Simulation summary

DFT-LDA gives Heusler ScPd<sub>2</sub>Al a density of electronic states g(E) within roughly 0.2 eV on either side of the Fermi level of 0.465 states/eV per atom and a mean Fermi velocity ⟨v<sub>F</sub>⟩ of 6.356 10⁵ m/s.
DFT (PBE) gives hcp Cd in No. 194 (remark: doubtful) a density of electronic states g(E) within roughly 0.2 eV on either side of the Fermi level of 0.224 states/eV per atom.
DFT (PBEsol) predicts that LaMg in No. 221 (fixed LaZn cell) has a density of electronic states g(E) within roughly 0.2 eV on either side of the Fermi level of 0.856 states/eV per atom, a mean Fermi velocity ⟨v<sub>F</sub>⟩ of 4.675 10⁵ m/s, a direction-averaged Drude plasma frequency of 4.934 eV and a product of resistivity and electron mean free path, averaged over directions of 11.03 10⁻¹⁶ Ω m².
r2SCAN meta-GGA predicts that IrS<sub>2</sub> in No. 136 has a density of electronic states g(E) within roughly 0.2 eV on either side of the Fermi level of 0.844 states/eV per atom.
DFT (PBE) predicts that AlB2-type TaB2 in P6/mmm (at 8 GPa) has a density of electronic states g(E) within roughly 0.2 eV on either side of the Fermi level of 0.324 states/eV per atom, a mean Fermi velocity ⟨v<sub>F</sub>⟩ of 8.884 10⁵ m/s, a direction-averaged Drude plasma frequency of 9.229 eV, an ab-plane unscreened plasma frequency of 9.120 eV, an ω<sub>p</sub> ∥ c of 9.444 eV and a product of resistivity and electron mean free path, averaged over directions of 5.706 10⁻¹⁶ Ω m².
optB86b-vdW predicts that CrB-type CaSi ((001) biaxial strain, ε = +0.8%) has a density of electronic states g(E) within roughly 0.2 eV on either side of the Fermi level of 0.452 states/eV per atom, a mean Fermi velocity ⟨v<sub>F</sub>⟩ of 3.684 10⁵ m/s, a strain energy E<sub>s</sub> of 1.067 meV per atom and an average in-plane stress (tensile positive) of 0.939 GPa.
r2SCAN meta-GGA gives TaWMo<sub>2</sub> in No. 225 a density of electronic states g(E) within roughly 0.2 eV on either side of the Fermi level of 0.436 states/eV per atom, a mean Fermi velocity ⟨v<sub>F</sub>⟩ of 7.521 10⁵ m/s, a G<sub>H</sub> of 119.9 GPa, a Young's modulus (Voigt–Reuss–Hill average) of 313.3 GPa, a c<sub>11</sub> of 480.2 GPa and a c<sub>12</sub> of 164.2 GPa.
DFT (PBEsol) gives NiAs-type PdSb a density of electronic states g(E) within roughly 0.2 eV on either side of the Fermi level of 0.439 states/eV per atom, a mean Fermi velocity ⟨v<sub>F</sub>⟩ of 8.196 10⁵ m/s, a direction-averaged Drude plasma frequency of 6.785 eV, an ab-plane unscreened plasma frequency of 6.883 eV, an ω<sub>p</sub> ∥ c of 6.586 eV and a product of resistivity and electron mean free path, averaged over directions of 9.994 10⁻¹⁶ Ω m².
DFT (PBE) predicts that α-ThSi2-type LaSi2 in I41/amd has a density of electronic states g(E) within roughly 0.2 eV on either side of the Fermi level of 0.497 states/eV per atom.
DFT (PBE) predicts that BiScInN<sub>3</sub> in No. 107 has a density of electronic states g(E) within roughly 0.2 eV on either side of the Fermi level of 0.111 states/eV per atom.
DFT-LDA predicts that RhCuAl2 in P4/mmm has a density of electronic states g(E) within roughly 0.2 eV on either side of the Fermi level of 0.282 states/eV per atom, a mean Fermi velocity ⟨v<sub>F</sub>⟩ of 7.553 10⁵ m/s, a G<sub>H</sub> of 74.76 GPa, a Young's modulus (Voigt–Reuss–Hill average) of 196.5 GPa, a c<sub>11</sub> of 241.4 GPa and a c<sub>12</sub> of 139.6 GPa.
DFT (PBEsol) predicts that BaSi in No. 63 has a density of electronic states g(E) within roughly 0.2 eV on either side of the Fermi level of 0.349 states/eV per atom, a mean Fermi velocity ⟨v<sub>F</sub>⟩ of 3.340 10⁵ m/s, a direction-averaged Drude plasma frequency of 2.057 eV and a product of resistivity and electron mean free path, averaged over directions of 48.72 10⁻¹⁶ Ω m².
DFT (PBEsol) gives VZn3 in Pm-3m (at 2 GPa) a density of electronic states g(E) within roughly 0.2 eV on either side of the Fermi level of 0.470 states/eV per atom, a mean Fermi velocity ⟨v<sub>F</sub>⟩ of 3.760 10⁵ m/s, a G<sub>H</sub> of 78.63 GPa, a Young's modulus (Voigt–Reuss–Hill average) of 199.6 GPa, a c<sub>11</sub> of 213.6 GPa and a c<sub>12</sub> of 109.7 GPa.
AM05 gives YGa<sub>2</sub> in No. 191 a density of electronic states g(E) within roughly 0.2 eV on either side of the Fermi level of 0.420 states/eV per atom and a mean Fermi velocity ⟨v<sub>F</sub>⟩ of 6.350 10⁵ m/s.
DFT (PBEsol) gives ZrMoC2 in P-6m2 a density of electronic states g(E) within roughly 0.2 eV on either side of the Fermi level of 0.196 states/eV per atom, a mean Fermi velocity ⟨v<sub>F</sub>⟩ of 4.252 10⁵ m/s, a direction-averaged Drude plasma frequency of 3.172 eV, an ab-plane unscreened plasma frequency of 2.671 eV, an ω<sub>p</sub> ∥ c of 3.991 eV and a product of resistivity and electron mean free path, averaged over directions of 26.32 10⁻¹⁶ Ω m².
DFT (PBEsol) predicts that fluorite-type AuGa<sub>2</sub> ((001) biaxial strain, ε = +1.5%) has a density of electronic states g(E) within roughly 0.2 eV on either side of the Fermi level of 0.314 states/eV per atom, a mean Fermi velocity ⟨v<sub>F</sub>⟩ of 11.06 10⁵ m/s, a direction-averaged Drude plasma frequency of 7.667 eV, an ab-plane unscreened plasma frequency of 7.788 eV, an ω<sub>p</sub> ∥ c of 7.418 eV and a product of resistivity and electron mean free path, averaged over directions of 10.17 10⁻¹⁶ Ω m².
DFT (PBEsol) predicts that InAuCuSb in No. 156 has a density of electronic states g(E) within roughly 0.2 eV on either side of the Fermi level of 0.309 states/eV per atom, a mean Fermi velocity ⟨v<sub>F</sub>⟩ of 9.982 10⁵ m/s, a G<sub>H</sub> of 33.24 GPa, a Young's modulus (Voigt–Reuss–Hill average) of 89.26 GPa, a c<sub>11</sub> of 126.3 GPa and a c<sub>12</sub> of 83.23 GPa.
PBE+D3(BJ) gives SrMgSi in No. 187 a density of electronic states g(E) within roughly 0.2 eV on either side of the Fermi level of 0.508 states/eV per atom and a mean Fermi velocity ⟨v<sub>F</sub>⟩ of 2.783 10⁵ m/s.
r2SCAN meta-GGA predicts that CaZn<sub>2</sub>Sb<sub>2</sub> in No. 164 (ε<sub>biax</sub> = +2% in the (0001) plane, all other strains zero) (remark: doubtful) has a density of electronic states g(E) within roughly 0.2 eV on either side of the Fermi level of 0.023 states/eV per atom.
DFT (PBEsol) gives L12 LuAl<sub>3</sub> a density of electronic states g(E) within roughly 0.2 eV on either side of the Fermi level of 0.317 states/eV per atom, a G<sub>H</sub> of 70.21 GPa, a Young's modulus (Voigt–Reuss–Hill average) of 165.8 GPa, a c<sub>11</sub> of 175.4 GPa, a c<sub>12</sub> of 42.09 GPa and a c<sub>44</sub> of 72.70 GPa.
PW91 gives WMoC in No. 156 a density of electronic states g(E) within roughly 0.2 eV on either side of the Fermi level of 0.466 states/eV per atom and a mean Fermi velocity ⟨v<sub>F</sub>⟩ of 6.556 10⁵ m/s.
PBE+SOC predicts that rhombohedral Sb in No. 166 (at 1.5 GPa) (remark: doubtful) has a density of electronic states g(E) within roughly 0.2 eV on either side of the Fermi level of 0.068 states/eV per atom.
DFT (PBEsol) gives LiPd in No. 187 a density of electronic states g(E) within roughly 0.2 eV on either side of the Fermi level of 0.330 states/eV per atom, a mean Fermi velocity ⟨v<sub>F</sub>⟩ of 7.458 10⁵ m/s, a direction-averaged Drude plasma frequency of 6.321 eV, an ab-plane unscreened plasma frequency of 7.346 eV, an ω<sub>p</sub> ∥ c of 3.455 eV and a product of resistivity and electron mean free path, averaged over directions of 10.26 10⁻¹⁶ Ω m².
r2SCAN meta-GGA predicts that PtCuAl3 in P3m1 (on the lattice of CoCuAl3) has a density of electronic states g(E) within roughly 0.2 eV on either side of the Fermi level of 0.182 states/eV per atom, a direction-averaged Drude plasma frequency of 5.662 eV, an ab-plane unscreened plasma frequency of 5.942 eV, an ω<sub>p</sub> ∥ c of 5.056 eV, a product of resistivity and electron mean free path, averaged over directions of 15.37 10⁻¹⁶ Ω m² and a product of resistivity and electron mean free path in the ab plane of 14.08 10⁻¹⁶ Ω m².
DFT (PBEsol) gives A15 Mo<sub>3</sub>Ge (remark: doubtful) a density of electronic states g(E) within roughly 0.2 eV on either side of the Fermi level of 0.436 states/eV per atom.
DFT-LDA predicts that MoTiC2 in R-3m has a density of electronic states g(E) within roughly 0.2 eV on either side of the Fermi level of 0.339 states/eV per atom and a mean Fermi velocity ⟨v<sub>F</sub>⟩ of 5.173 10⁵ m/s.
DFT (PBE) predicts that B2 GaRu in No. 221 has a density of electronic states g(E) within roughly 0.2 eV on either side of the Fermi level of 0.944 states/eV per atom and a mean Fermi velocity ⟨v<sub>F</sub>⟩ of 4.593 10⁵ m/s.
MS2 predicts that Sn<sub>2</sub>Ge in No. 225 has a density of electronic states g(E) within roughly 0.2 eV on either side of the Fermi level of 0.398 states/eV per atom and a mean Fermi velocity ⟨v<sub>F</sub>⟩ of 10.11 10⁵ m/s.
r2SCAN meta-GGA predicts that NaGe<sub>3</sub> in No. 221 (remark: doubtful) has a density of electronic states g(E) within roughly 0.2 eV on either side of the Fermi level of 0.370 states/eV per atom and a mean Fermi velocity ⟨v<sub>F</sub>⟩ of 7.694 10⁵ m/s.
DFT (PBEsol) gives Ge ((001) biaxial strain, ε = +1.5%) (remark: doubtful) a density of electronic states g(E) within roughly 0.2 eV on either side of the Fermi level of 0.025 states/eV per atom.
WC gives RuAl in P-6m2 a density of electronic states g(E) within roughly 0.2 eV on either side of the Fermi level of 0.549 states/eV per atom, a mean Fermi velocity ⟨v<sub>F</sub>⟩ of 6.075 10⁵ m/s, a direction-averaged Drude plasma frequency of 7.245 eV, an ab-plane unscreened plasma frequency of 5.217 eV, an ω<sub>p</sub> ∥ c of 10.15 eV and a product of resistivity and electron mean free path, averaged over directions of 7.848 10⁻¹⁶ Ω m².
DFT (PBE) gives CsCl-type SbIn in No. 221 a density of electronic states g(E) within roughly 0.2 eV on either side of the Fermi level of 0.612 states/eV per atom and a mean Fermi velocity ⟨v<sub>F</sub>⟩ of 10.67 10⁵ m/s.